DFT results

Hf$_{4}$S$_{3}$Se$_{4}$Te [#6], neutral Se-on-S antisite (SeS) (site 3 of 3), 24-site supercell, all Δμ = 0 relative to the elemental phases by PET-OMat-S (machine-learned potential) (remark: doubtful: it includes the strain energy of another functional's geometry) -> defect formation energy 0.42 eV
TaMo2CrN2 [P4mm], neutral Cr vacancy, 24-atom cell, from the pure elements by DFT (PBEsol) -> defect formation energy 0.95 eV